First-principles data

Ag<sub>4</sub>TeS<sub>5</sub>(101) surface (I4/m), terminated by a half layer of S, with Ag, S and Ag beneath / r2SCAN / work function φ 5.2 eV
Ag2HgGeS4 (Pc), (010) surface, ending in 2 S over AgHg, from the bulk band edges / r2SCAN / ionisation energy 6.0 eV